DFT results

C15 NbCr2 [Fd-3m, #227], Fe_Cr defect, 1 in 16 by PET-OMat-S (machine-learned potential) => substitution energy 0.08 eV
Rb7Au5O2 [Immm], N substituting for O, 1 in 4 by DFT-LDA => total spin moment per cell 1 μB, maximum local spin moment 0.635 μB
hexagonal hafnium diboride, Mn_Hf defect, 1 in 8 by OFR2 => density of states N(E) averaged over approximately E_F ± 0.4 eV 0.129 states/eV per atom, total spin moment per cell 3.337 μB, maximum local spin moment 3.327 μB
PtPdAgGa [P4mm], Al substituting for Ga, 1 in 8 by DFT (PBEsol) => substitution energy -0.80 eV